First-principles data

clean (2×2) adatom-reconstructed Si(111) surface, with rest atoms, after uptake of 10.4 H atoms/nm², removal of one surface atom as SiH4(g), surface unit cell of 1.53 nm²
functional: RPBE//r²SCAN+rVV10
remark: not checked against measurements; a rebuilt layer, which a real surface needn't reach; an upper bound
lowest-energy removal cost among the sites examined, any ligands taken off the surface: 2.09 eV